crystal, symmetry, system, functional, remark, binding energy of the complex for (Mg_Zr-V_O)^{••} from Mg_Zr^{×} + V_O^{••} (positive means attraction) [eV]
monoclinic ZrO2, P21/c, Mg on Zr's site next to a vacancy of O, PBE0, the host may rearrange around Mg_Zr–v_O(+2), 0.96